Simulation summary

Within r2SCAN+rVV10, Zr(NMe2)4 adsorbed on Ru(0001), with a full layer of H in fcc hollows (undissociated, 0.99 molecules/nm²) (remark: not checked against measurements; partly dissociated, with a bond stretched by over 18%; a bond of the surface opens) is found to have an adsorption energy (negative if bound) of -1.77 eV.

Within rev-vdW-DF2//r2SCAN+rVV10, TiCl4 adsorbed on bare diamond(100), with symmetric dimers (2×1) (coverage 0.99 per nm², intact) (remark: the same calculation in r2SCAN+rVV10 missed its lab check; partly dissociated, with a bond stretched by over 18%) is found to have an adsorption energy (negative if bound) of -1.54 eV.

Within RPA@PBEsol//r2SCAN+rVV10, HCl adsorbed on amorphous Si3N4 with 4.3 NH2 and 4.3 NH per nm² (coverage 0.86 per nm², intact) (remark: not checked against measurements; one small patch, and a learned potential made the glass; the surface is metastable, as it has a lower form; at best metastable, as a reacted form is lower in r2SCAN+rVV10) is found to have an adsorption energy (negative if bound) of -0.17 eV.

Si(nPr)(OMe)3 adsorbed on Si0.5Ge0.5(100)-(2×1), with one H on each dimer atom (undissociated, 0.41 molecules/nm²) was studied in ωB97M-V//r2SCAN+rVV10 (remark: not checked against measurements; one random arrangement of the alloy), where its adsorption energy (negative if bound) equals -0.60 eV.